Computed values

At the r²SCAN level, RuO(OH) (No. 14) shows a net magnetic moment μ of 0.0 μB/atom.